Calculated properties

Task: estimate the LDA result for (2/3 ML H + 1/3 ML Br)/Si(111) under an applied strain of +2.5%.
Answer: grafting energy -0.261 eV per site, ionisation potential 5.12 eV and electron affinity 4.81 eV